Computed values

formula & space group & case & functional & work function Φ [eV] \\
\hline
monoclinic RuIrTe$_4$ & P2$_1$/c, No. 14 & (010) face & r2SCAN+rVV10 & 4.58 \\
tetragonal Ta$_9$Nb$_2$Pb & P4/nmm, No. 129 & (001) face & DFT-r2SCAN & 4.17 \\